An O atom (bonded to 2 In, 1 Ga and 1 Zn; 3.92 Å from the defect) at interstitial H (charge +1; as a hydroxyl; nearest metals In at 2.4 Å, Zn at 2.5 Å, Zn at 2.6 Å, In at 2.6 Å and Ga at 2.7 Å) in amorphous form of InGaZnO4 was studied in HSE06 on r2SCAN geometries (remark: such values missed their lab check; a learned potential made the glass), where its nuclear quadrupole coupling constant C_Q of ¹⁷O equals -2.75 MHz.